| compound | space group | method | result |
|---|---|---|---|
| hexagonal Eu3WO6(BO3) | P6_3 | r2SCAN | bulk over shear modulus 1.66; longitudinal sound speed 4.57 km/s; transverse sound speed 2.64 km/s; mean sound speed 2.93 km/s; Debye temperature 379 K; minimum lattice thermal conductivity 1.0 W/(m K) |
| hexagonal Y3Zr3CuTe2 | P-62m | r2SCAN | computed band gap 0.00 eV |
| orthorhombic SrPd5Si3 | Cmcm | r2SCAN | field gradient Vzz (Sr) -0.92 ×10²¹ V/m²; field gradient's asymmetry (Sr) 0.73; quadrupole coupling size (Sr) 6.75 MHz; highest NQR line (Sr) 1.08 MHz |
| Fe2NiAl | F-43m | r2SCAN | permittivity at 633 nm (ε1) -1.8; permittivity at 633 nm (ε2) 21 |
| tetragonal La5GaSe8 | I-4 | r²SCAN+rVV10 | distance to the next valence band 0.76 eV |
| scheelite-type NaNdMo2O8 | - | r²SCAN shifted to the HSE06 gap | refractive index at 589 nm (across c) 2.13; refractive index at 589 nm (along c) 2.07 |
| orthorhombic YSc4Se5 | Immm | r2SCAN | permittivity at 633 nm (ε1) -3.7; permittivity at 633 nm (ε2) 2.7 |
| CaWF5 | C2/c | r²SCAN+U | electrons per atom (filled shells, W 5d) 3.8; band centre from the valence band top (filled shells, W 5d) -2.66 eV; electrons per atom (filled shells, F 2p) 5.7; band centre from the valence band top (filled shells, F 2p) -5.23 eV |
| tetragonal Zr2AuAl | P4/mmm | r2SCAN | nearest neighbours (Zr–Al) 2.98 Å; nearest neighbours (Zr–Au) 2.99 Å |
| Y2ScB6 | Pbam | r2SCAN | colour CIELAB (L*) 71; colour CIELAB (a*) -1; colour CIELAB (b*) 0.00; colour CIELAB (C*) 1 |
| SrMg4Zn | Pmma | r2SCAN | absorption of a small sphere in water (400 to 700 nm) 13 μm²/μm³; absorption of a small sphere in water (700 to 1350 nm) 3.5 μm²/μm³ |
| monoclinic Sr2CaTi3O9 | Pm | r2SCAN | distance to the next valence band 0.00 eV |
| SrBe13 | Fm-3c | r2SCAN | interband ε2 (3 eV) 11; interband ε2 (5 eV) 10 |
| rhombohedral Ag6SiF12 | R-3 | r2SCAN | electrons per atom (filled shells, Ag 4d) 9.7; band centre from the Fermi level (filled shells, Ag 4d) -1.76 eV; electrons per atom (filled shells, Si 3p) 0.6; band centre from the Fermi level (filled shells, Si 3p) -6.84 eV; electrons per atom (filled shells, F 2p) 5.7; band centre from the Fermi level (filled shells, F 2p) -4.51 eV |
| triclinic Ca2Co2B2P4O16(OH)2·4H2O | P-1 | r²SCAN+U shifted to the HSE06 gap | onset of direct absorption at 1 per μm 6.09 eV; computed onset above band gap 1.07 eV; onset of direct absorption at 10 per μm 8.00 eV; direct absorption at 589 nm 0.00 per μm; efficiency of an ideal solar cell 0.5 μm thick by direct absorption 0.0 % |
| PdZn2 | Cmcm | r2SCAN | interband ε2 (3 eV) 8.5; interband ε2 (5 eV) 6.9 |